Task: estimate the r2SCAN with the gap of HSE06, with independent particles result for BaLaCuO2(BO3) (P4bm) (gap: HSE06, wavelength: 274, period: 76, width: 23, height: 113).
Answer: n_film(274 nm) 1.62 and film extinction coefficient at 274 nm 0.44